Computed values

Os (P6$_{3}$/mmc), free-standing (0001) slab, 0.65 nm thick,, 3 layers of atoms, upper face decorated with ordered chlorine adatoms (7.7 nm⁻²), J ∥ [1$\bar{1}$00], T = 300 K
functional: RPBE on rescaled r2SCAN geometries
remark: not checked against measurements; the adsorbed atoms are so close that they probably repel and overlap
ballistic conductance per unit width G/W: 10.2 G₀/nm
ballistic Landauer conductance per cross-sectional area G/A: 1.21 ×10¹⁵ S/m²
ballistic conductance per unit area normalised by its bulk value: 1.08
conductivity relative to bulk at the same constant relaxation time: 0.902
ballistic conductance normalised by that of the bare film for the same transport direction: 0.837

the aqueous oxidation of the Si-Si bond of SiF3-Si(SiH3)(GeH3)2 (a cluster model of SiGe) by peracetic acid, 3 further explicit waters, etchant at 1 mol/L, multistep oxidation
functional: B3LYP-D4/C-PCM
remark: this method missed its lab check
Gibbs energy change at 25 °C on going from the structure at the foot of the ωB97M-V barrier to the one at its top: 28.3 kJ mol⁻¹

HfSiO4 (I41/amd), Zr migration by the interstitial mechanism, path: the lowest for long-range travel along one line, charge +2
functional: r2SCAN
remark: not checked against measurements
energy barrier to migration with the cell volume changed hydrostatically by -1.5%: 0.273 eV
energy barrier to migration with the cell volume changed hydrostatically by +1.5%: 0.203 eV
migration barrier E$_{m}$ (ε$_{biaxial}$ = -2%, (001) plane): 0.247 eV
migration barrier E$_{m}$ (ε$_{biaxial}$ = +2%, (001) plane): 0.264 eV
diffusion barrier for the most favourable orientation under uniaxial [100] loading, strain -1%: 0.212 eV
diffusion barrier for the most favourable orientation under uniaxial [100] loading, strain +1%: 0.224 eV

Si–Si bond cleavage by aqueous NH$_{2}$O⁻ at the (100)-like Si(OH)$_{2}$-Si edge site of the H-terminated Si10 cage cluster, 3 extra explicit H2O, [etchant] = 1 M, associative pathway
functional: LC-ωPBE-D3(BJ)/SMD//B3LYP-D4
remark: this method missed its lab check
effective activation Gibbs energy at 25 °C (maximum rise above the lowest preceding minimum, reactants included): 48.6 kJ mol⁻¹
log10(k$_{Eyring}$/s⁻¹) per bond at 25 °C with 1 mol/L etchant: 4.3

amorphous In-Ga-Zn-O (In:Ga:Zn = 1:3:6), O atom (of those within 4 Å) whose 1s level changes most at an O vacancy holding two H (charge 0)
functional: LAK on r2SCAN geometries
remark: such values missed their lab check; a learned potential made the glass; some sites include a lasting rearrangement of the glass
mean absolute nuclear quadrupole coupling constant C_Q of oxygen-17 across 8 sites: 3.80 MHz
minimum magnitude of the ¹⁷O quadrupolar coupling constant C_Q over 8 sites: 2.44 MHz
largest absolute ¹⁷O quadrupole coupling constant C_Q among 8 sites: 5.54 MHz
standard deviation (1σ) of the magnitude of the ¹⁷O quadrupolar coupling constant C_Q over 8 sites: 1.11 MHz

gas-phase dissociation MnCp(CO)(N2) → MnCp(CO) + N2
functional: ωB97M-V//ωB97X-D3(BJ)
remark: not checked against measurements; a ground state's spin is unsure
BDE(0 K): 0.15 eV

B on Si's site near the interface of HfO2 on Si(001), 0.0 Å into the amorphous HfO2 from interface 1, the upper (001) face of Si against HfO2
functional: HSE06
remark: one site in one model; shallow levels aren't counted; includes a wider rearrangement of the stack
energetically favored charge state with E$_{F}$ at the VBM of silicon: 1 e
charge state of lowest formation energy at the Si conduction band minimum: -1 e

4H-SiC (P6$_{3}$mc), Si-site Ag (Ag$_{\mathrm{Si}}$), 4H polytype, charge -2, spin 1/2, on the hexagonal site of Si, about C1 symmetry, nucleus: C with 3 Si at 1.81 to 1.84 Å and 1 Ag at 2.15 Å, with the most spin
functional: HSE06
A$_{iso}$(¹³C): 40.5 MHz
¹³C anisotropic hyperfine parameter b (A∥ = a + 2b): 30.1 MHz
spin density integrated over the atom's Voronoi cell: 0.309 electrons
net s-electron spin within the atom's projector augmented-wave sphere: 0.011 electrons
integrated p spin density inside the atomic PAW sphere: 0.168 electrons

O vacancy near the SiO$_{2}$ interface on the polar faces of 4H-SiC (model 3), 3.2 Å into a-SiO$_{2}$ from interface 1, SiO$_{2}$/4H-SiC(0001) (Si face), 2 Si neighbors
functional: r2SCAN
remark: one site in one model; the same calculation in HSE06 missed its lab check
spacing of the (q/q−1) and (q+1/q) charge transition levels, U_eff = ε(q/q−1) − ε(q+1/q), at q = +1: -1.26 eV
spacing of the (q/q−1) and (q+1/q) charge transition levels, U_eff = ε(q/q−1) − ε(q+1/q), at q = 0: 6.30 eV
spacing of the (q/q−1) and (q+1/q) charge transition levels, U_eff = ε(q/q−1) − ε(q+1/q), at q = -1: -1.98 eV

cubic Y2O3 (Ia-3), F on O's site, net spin 1 μB at charge 0 and 0 μB at charge -1, in a metastable form at charge -1
functional: DD-r2SCAN
remark: a lower electronic state was found; such barriers missed their lab check, and real ones can be far lower
classical thermal barrier for electron capture from the 1D configuration-coordinate model, starting charge state 0: 0.05 eV
nonradiative electron capture barrier in the Marcus approximation, charge state 0 before capture: 0.05 eV

antipolar orthorhombic (Pbca) ZrO$_{2}$ doped with 12.5 cat.% Ce, 0% biaxial strain relative to the polar phase's (001) plane, lowest-energy orientation for this phase, one Zr$_{28}$Ce$_{4}$O$_{64}$ SQS cell
functional: r2SCAN+rVV10
remark: not checked against measurements
theoretical bandgap (counting any defect levels): 2.43 eV

a single Rh adatom at a B step (with a triangular microfacet) of Pt(111)
functional: PBEsol
remark: the same calculation in r2SCAN+rVV10 missed its lab check on barriers; functionals disagree on its spin
upper-terrace diffusion barrier (hopping): 0.257 eV
migration barrier along the step bottom, by hopping: 0.579 eV
energy barrier for an adatom at the upper step edge to hop down to the lower terrace: 0.742 eV
Ehrlich-Schwoebel (ES) barrier, hopping mechanism, as descent saddle minus terrace saddle: 0.291 eV
push-out barrier for step descent, from the upper edge: 0.573 eV
E$_{ES}$ (exchange), descent saddle relative to terrace saddle: 0.122 eV